Simulation summary

Crystal  Case  Theory  Remark  Result
amorphous phase of In-Ga-Zn-O with 1:3:6 cation stoichiometry  H on metal at an O vacancy holding two H (charge +2)  LAK on r²SCAN geometries  such values missed their lab check, which had only other elements; a learned potential made the glass; some sites aren't minima in HSE06; some sites include a lasting rearrangement of the glass  mean magnitude of the ²H quadrupolar coupling constant C_Q over 8 sites 0.065 MHz; ²H quadrupole coupling e²qQ/h (C_Q), smallest magnitude among 8 sites 0.035 MHz; largest absolute ²H quadrupole coupling constant C_Q among 8 sites 0.082 MHz; site-to-site variation in the absolute ²H quadrupole coupling constant C_Q (1σ, 8 sites) 0.018 MHz
amorphous phase of In-Ga-Zn-O with 1:1:4 cation stoichiometry  hydroxyl's H at an O vacancy holding two H (charge +2)  r2SCAN  such values missed their lab check, which had only other elements; a learned potential made the glass; some sites aren't minima in HSE06  mean magnitude of the ²H quadrupolar coupling constant C_Q over 6 sites 0.263 MHz; ²H quadrupole coupling e²qQ/h (C_Q), smallest magnitude among 6 sites 0.229 MHz; largest absolute ²H quadrupole coupling constant C_Q among 6 sites 0.301 MHz; site-to-site variation in the absolute ²H quadrupole coupling constant C_Q (1σ, 6 sites) 0.024 MHz
amorphous phase of In-Ga-Zn-O with 4:1:1 cation stoichiometry  hydroxyl's H at interstitial H (charge +1)  LAK on r²SCAN geometries  such values missed their lab check, which had only other elements; a learned potential made the glass; some sites aren't minima in HSE06; some sites include a lasting rearrangement of the glass  ²H nuclear quadrupole coupling constant C_Q for H on O coordinated to 2 In and 1 Zn (mean absolute value, 6 sites) 0.215 MHz; mean ²H abs(C_Q), 11 sites whose O is bonded to 3 In 0.245 MHz
amorphous phase of In-Ga-Zn-O with 3:2:1 cation stoichiometry  H on metal at an O vacancy holding one H (charge -1; with two electrons trapped on metals)  LAK on r²SCAN geometries  such values missed their lab check, which had only other elements; a learned potential made the glass; most sites may ionize in a larger cell; some sites include a lasting rearrangement of the glass; most sites are probably less stable than at charge +1  mean ²H abs(C_Q), 5 sites bonded to 1 In 0.060 MHz; mean ²H abs(C_Q), 5 sites bonded to 2 In 0.056 MHz; ²H quadrupole coupling constant magnitude C_Q averaged over the 4 sites where the ²H bonds to 1 In and 1 Ga 0.074 MHz
amorphous indium-zinc oxide (1:5 In:Zn)  H on metal at an O vacancy holding one H (charge +1)  r2SCAN  such values missed their lab check, which had only other elements; a learned potential made the glass; some sites include a lasting rearrangement of the glass  mean ²H abs(C_Q), 3 sites bonded to 3 Zn 0.039 MHz
amorphous gallium-zinc oxide (1:1 Ga:Zn)  hydroxyl's H at interstitial H (charge -1; with two electrons trapped on metals)  HSE06 on r²SCAN geometries  such values missed their lab check, which had only other elements; a learned potential made the glass; some sites may ionize in a larger cell; most sites include a lasting rearrangement of the glass  mean magnitude of the ²H quadrupolar coupling constant C_Q over 33 sites 0.234 MHz; ²H quadrupole coupling e²qQ/h (C_Q), smallest magnitude among 33 sites 0.107 MHz; largest absolute ²H quadrupole coupling constant C_Q among 33 sites 0.315 MHz; site-to-site variation in the absolute ²H quadrupole coupling constant C_Q (1σ, 33 sites) 0.052 MHz; ²H nuclear quadrupole coupling constant C_Q for H on O coordinated to 1 Ga and 1 Zn (mean absolute value, 12 sites) 0.241 MHz; ²H nuclear quadrupole coupling constant C_Q for H on O coordinated to 1 Ga and 2 Zn (mean absolute value, 8 sites) 0.213 MHz
amorphous gallium-zinc oxide (1:2 Ga:Zn)  hydroxyl's H at interstitial H (charge +1)  r2SCAN  such values missed their lab check, which had only other elements; a learned potential made the glass; most sites include a lasting rearrangement of the glass  mean magnitude of the ²H quadrupolar coupling constant C_Q over 27 sites 0.236 MHz; ²H quadrupole coupling e²qQ/h (C_Q), smallest magnitude among 27 sites 0.121 MHz; largest absolute ²H quadrupole coupling constant C_Q among 27 sites 0.293 MHz; site-to-site variation in the absolute ²H quadrupole coupling constant C_Q (1σ, 27 sites) 0.045 MHz; ²H nuclear quadrupole coupling constant C_Q for H on O coordinated to 1 Ga and 1 Zn (mean absolute value, 7 sites) 0.213 MHz; ²H nuclear quadrupole coupling constant C_Q for H on O coordinated to 1 Ga and 2 Zn (mean absolute value, 6 sites) 0.208 MHz
amorphous phase of In-Ga-Zn-O with 5:1:3 cation stoichiometry  H on metal at interstitial H (charge -1)  r2SCAN  such values missed their lab check, which had only other elements; a learned potential made the glass; some sites include a lasting rearrangement of the glass; most sites probably have a lower form  mean magnitude of the ²H quadrupolar coupling constant C_Q over 24 sites 0.052 MHz; ²H quadrupole coupling e²qQ/h (C_Q), smallest magnitude among 24 sites 0.022 MHz; largest absolute ²H quadrupole coupling constant C_Q among 24 sites 0.096 MHz; site-to-site variation in the absolute ²H quadrupole coupling constant C_Q (1σ, 24 sites) 0.020 MHz; mean ²H abs(C_Q), 8 sites bonded to 2 In 0.052 MHz; ²H quadrupole coupling constant magnitude C_Q averaged over the 8 sites where the ²H bonds to 1 In and 1 Zn 0.055 MHz
amorphous In-Zn oxide (In:Zn = 1:2)  hydroxyl's H at interstitial H (charge +1)  HSE06 on r²SCAN geometries  such values missed their lab check, which had only other elements; a learned potential made the glass; some sites aren't minima in HSE06; some sites include a lasting rearrangement of the glass  mean magnitude of the ²H quadrupolar coupling constant C_Q over 27 sites 0.228 MHz; ²H quadrupole coupling e²qQ/h (C_Q), smallest magnitude among 27 sites 0.090 MHz; largest absolute ²H quadrupole coupling constant C_Q among 27 sites 0.304 MHz; site-to-site variation in the absolute ²H quadrupole coupling constant C_Q (1σ, 27 sites) 0.065 MHz; mean ²H abs(C_Q), 3 sites whose O is bonded to 2 In 0.224 MHz; ²H nuclear quadrupole coupling constant C_Q for H on O coordinated to 2 In and 1 Zn (mean absolute value, 6 sites) 0.221 MHz
amorphous-phase InGaZnO4  H on metal at interstitial H (charge -1)  HSE06 on r²SCAN geometries  such values missed their lab check, which had only other elements; a learned potential made the glass; some sites aren't minima in HSE06; some sites include a lasting rearrangement of the glass; most sites probably have a lower form  mean magnitude of the ²H quadrupolar coupling constant C_Q over 66 sites 0.064 MHz; ²H quadrupole coupling e²qQ/h (C_Q), smallest magnitude among 66 sites 0.026 MHz; largest absolute ²H quadrupole coupling constant C_Q among 66 sites 0.108 MHz; site-to-site variation in the absolute ²H quadrupole coupling constant C_Q (1σ, 66 sites) 0.017 MHz; ²H quadrupole coupling constant magnitude C_Q averaged over the 16 sites where the ²H bonds to 1 Ga and 1 Zn 0.068 MHz
amorphous phase of In-Ga-Zn-O with 1:2:1 cation stoichiometry  H on metal at interstitial H (charge -1)  r2SCAN  such values missed their lab check, which had only other elements; a learned potential made the glass; most sites include a lasting rearrangement of the glass; most sites probably have a lower form  mean ²H abs(C_Q), 3 sites bonded to 1 In 0.058 MHz; ²H quadrupole coupling constant magnitude C_Q averaged over the 3 sites where the ²H bonds to 1 In and 1 Ga 0.078 MHz
amorphous In-Ga-Zn oxide (In:Ga:Zn = 3:1:1)  H on metal at an O vacancy holding one H (charge +1)  LAK on r²SCAN geometries  such values missed their lab check, which had only other elements; a learned potential made the glass; some sites include a lasting rearrangement of the glass  ²H quadrupole coupling constant magnitude C_Q averaged over the 4 sites where the ²H bonds to 1 In and 1 Zn 0.048 MHz